Calculated properties

[perturbation theory (r2SCAN)] Ba3MgS3Te2 (space group P-62m), temperature: 600, bands: hse06, carriers: electrons, doping: 19: electronic dielectric constant supplied to AMSET = 7.1
[perturbation theory (r2SCAN)] Au3TaTe4 (space group P-43m), temperature: 300, bands: hse06, carriers: holes, doping: 19: electronic dielectric constant supplied to AMSET = 9.6
[perturbation theory (r2SCAN)] AsBiOSr4 (space group I4mm): electronic dielectric constant supplied to AMSET = 7.3
[perturbation theory (r2SCAN)] Cu3HgZn2GaSiTe8 (space group P222): electronic dielectric constant supplied to AMSET = 11.2